First-principles data

| crystal | theory | adsorption energy of H by HSE06+D4 [eV] |
|---|---|---|
| alpha-cadmium orthotellurate(001) surface | the study of adsorption in HSE06+D4 (starting from r2SCAN's structures) | -0.18 |